Simulation summary

cubic CdF2 was studied in AFQMC on cohesion (with the RPA's size correction), where its cohesive energy by AFQMC equals 3.43 eV per atom and its share of the cohesive energy that comes from correlation equals 32 %. Measurements on CdF2 (Fm-3m) find a cohesive energy of 229.8 kcal/mol, or 3.322 eV per atom.
ZrGeO4 [I41/a, tetragonal] was studied in AFQMC on cohesion (with the RPA's size correction), where its cohesive energy by AFQMC equals 6.39 eV per atom and its share of the cohesive energy that comes from correlation equals 36 %.
CsSrI3 [Cmcm, orthorhombic] was studied in AFQMC on cohesion (with the RPA's size correction), where its cohesive energy by AFQMC equals 3.26 eV per atom and its share of the cohesive energy that comes from correlation equals 26 %.
AgIn2AsS2 [I-4m2, tetragonal] was studied in AFQMC on cohesion (with the RPA's size correction), where its cohesive energy by AFQMC equals 3.31 eV per atom and its share of the cohesive energy that comes from correlation equals 46 %.